First-principles data

When the F-43m InP host with carbon incorporated at 3.12% of the indium lattice positions (6.1×10²⁰ cm⁻³) (periodic array of neutral dopants, at the undoped r2SCAN+rVV10 lattice, site symmetry 3m, no spin-orbit coupling) is calculated with TASK on r²SCAN geometries (remark: not checked against measurements; another form is close in energy, and other methods may prefer it), the calculated mean energy of the majority-spin C p level in the gap (above the valence band edge) is 0.37 eV, the calculated bottom of the majority-spin C p level in the gap (above the valence band edge) is 0.31 eV, the calculated top of the majority-spin C p level in the gap (above the valence band edge) is 0.39 eV, the filling of the majority-spin C p level in the gap is 100 % and the share on C of the majority-spin C p level in the gap is 28 %.